Calculated properties

When NaSbSe2 in R-3m ((11-20) biaxial strain, ε = +0.75%) is calculated with HSE, the minimum optical phonon frequency ω_min at the Γ point (imaginary modes negative) is 17.18 cm-1. When CsCu2BiCl6 in R-3 is calculated with r²SCAN, the minimum optical phonon frequency ω_min at the Γ point (imaginary modes negative) is 22.99 cm-1, the mean clamped-ion dielectric constant is 3.292, the static refractive index n(0) averaged over directions is 1.814 and the ne − no is -0.308. When K2Li2SeTe in P4mm (-2.4% axial strain in the [110] direction) is calculated with GGA-PBEsol, the minimum optical phonon frequency ω_min at the Γ point (imaginary modes negative) is 78.35 cm-1, the mean clamped-ion dielectric constant is 4.405 and the static refractive index n(0) averaged over directions is 2.099. When Ta4Ti2C3 in P3m1 is calculated with GGA-PBEsol, the minimum optical phonon frequency ω_min at the Γ point (imaginary modes negative) is -66.48 cm-1. We ran HSE12s on CrGa in Cmcm (remark: doubtful: it relaxed to a cell whose proportions differ from the given one's by over 8%) and found that its minimum optical phonon frequency ω_min at the Γ point (imaginary modes negative) is 85.90 cm-1. We ran GGA-PBEsol on V3Ni2 in I4/mmm (-1% uniaxial strain along [001]) and found that its minimum optical phonon frequency ω_min at the Γ point (imaginary modes negative) is 116.5 cm-1. We ran MACE-MPA-0 (machine-learned potential) on Ga2Al3PSb4 in R3m (+1.5% shear strain between [0001] and [11-20]) and found that its minimum optical phonon frequency ω_min at the Γ point (imaginary modes negative) is 35.07 cm-1. When Ag3SbTe4 in I-42m is calculated with r²SCAN, the minimum optical phonon frequency ω_min at the Γ point (imaginary modes negative) is 20.67 cm-1. We ran GGA-PBEsol on ordered AlP0.6Sb0.4 in R3m ((10-10) biaxial strain, ε = -1.5%) and found that its minimum optical phonon frequency ω_min at the Γ point (imaginary modes negative) is 35.95 cm-1. When Ti2SiC in P4/mmm (-0.5% axial strain in the [100] direction) is calculated with SevenNet-l3i5 (machine-learned potential), the minimum optical phonon frequency ω_min at the Γ point (imaginary modes negative) is -198.6 cm-1. When HfSi5C6 in R3 ((0001) biaxial strain, ε = +1.5%) is calculated with GGA-PBEsol, the minimum optical phonon frequency ω_min at the Γ point (imaginary modes negative) is 118.2 cm-1, the mean clamped-ion dielectric constant is 8.815, the static refractive index n(0) averaged over directions is 2.969 and the ne − no is 0.084. When iron digermanide (FeGe2) in I4/mcm (at a pressure of 6 GPa) is calculated with MACE-MPA-0 (machine-learned potential), the minimum optical phonon frequency ω_min at the Γ point (imaginary modes negative) is 125.6 cm-1. We ran PET-OMAD-S (machine-learned potential) on CdHgSTe in Pmm2 and found that its minimum optical phonon frequency ω_min at the Γ point (imaginary modes negative) is 20.02 cm-1. We ran HSE on MgHg2S3 in Cc (+1.2% axial strain in the [010] direction) and found that its minimum optical phonon frequency ω_min at the Γ point (imaginary modes negative) is 27.29 cm-1. We ran SevenNet-0 (machine-learned potential) on Zr3RhPd2Al3 in P-62m (remark: doubtful: it relaxed to a cell whose proportions differ from the given one's by over 8%) and found that its minimum optical phonon frequency ω_min at the Γ point (imaginary modes negative) is 77.79 cm-1. We ran PET-OMAD-S (machine-learned potential) on Ta3InC in Cmcm and found that its minimum optical phonon frequency ω_min at the Γ point (imaginary modes negative) is 72.85 cm-1. When MgCu2Sn in Fm-3m is calculated with LDA, the minimum optical phonon frequency ω_min at the Γ point (imaginary modes negative) is 96.99 cm-1. We ran SevenNet-0 (machine-learned potential) on BaMgGaSn2 in I-4m2 and found that its minimum optical phonon frequency ω_min at the Γ point (imaginary modes negative) is 16.12 cm-1. We ran HSE06+D3 on InGa3Te3Se in P3m1 ((0001) biaxial strain, ε = +1.5%) and found that its minimum optical phonon frequency ω_min at the Γ point (imaginary modes negative) is 11.12 cm-1. We ran r2SCAN+D3(BJ) on Cs2NaIrCl6 in Fm-3m (+0.8% uniaxial strain along [110]) and found that its minimum optical phonon frequency ω_min at the Γ point (imaginary modes negative) is 53.80 cm-1, its mean clamped-ion dielectric constant is 3.120 and its static refractive index n(0) averaged over directions is 1.766. When K2NiF4-type dicalcium silicate is calculated with optB86b-vdW, the minimum optical phonon frequency ω_min at the Γ point (imaginary modes negative) is 198.4 cm-1. We ran GGA-PBEsol on KLaSn2O6 in C2/m (on the lattice of KLaTi2O6) and found that its minimum optical phonon frequency ω_min at the Γ point (imaginary modes negative) is -106.4 cm-1, its mean clamped-ion dielectric constant is 3.482 and its static refractive index n(0) averaged over directions is 1.866. We ran r²SCAN on Mg2Sc2Ni in I4/mmm ((001) biaxial strain, ε = -2%) and found that its minimum optical phonon frequency ω_min at the Γ point (imaginary modes negative) is 119.0 cm-1. When Mg6TeS5 in Cm is calculated with rVV10, the minimum optical phonon frequency ω_min at the Γ point (imaginary modes negative) is 81.82 cm-1. When CdZn5S4Se2 in P3m1 (shear strain of +3.38% between the [11-20] and [1-100] directions) is calculated with GGA-PBEsol, the minimum optical phonon frequency ω_min at the Γ point (imaginary modes negative) is 28.32 cm-1. When In3GaAl2N6 in P3m1 (+2.4% biaxial strain in the (0001) plane) is calculated with GGA-PBEsol, the minimum optical phonon frequency ω_min at the Γ point (imaginary modes negative) is 56.19 cm-1. When Be4CdTe5 in I-4m2 (+1.6% uniaxial strain along [001]) is calculated with PET-OMat-S (machine-learned potential), the minimum optical phonon frequency ω_min at the Γ point (imaginary modes negative) is 42.13 cm-1. We ran GGA-PBEsol on Au3SbSeTe3 in R3m and found that its minimum optical phonon frequency ω_min at the Γ point (imaginary modes negative) is 23.79 cm-1. When Mn2InSn in P4/mmm is calculated with GGA-PBEsol (remark: not the ground state), the minimum optical phonon frequency ω_min at the Γ point (imaginary modes negative) is 85.39 cm-1. When Ti2Co3NiAl6 in I4mm is calculated with GGA-PBEsol, the minimum optical phonon frequency ω_min at the Γ point (imaginary modes negative) is 152.2 cm-1. When BeAg2GeTe3Se in P1 is calculated with r²SCAN, the minimum optical phonon frequency ω_min at the Γ point (imaginary modes negative) is 28.92 cm-1. When 2H graphite (carbon) (uniaxially strained by +2% along [1-100], zero transverse strain) is calculated with rVV10, the minimum optical phonon frequency ω_min at the Γ point (imaginary modes negative) is 53.04 cm-1.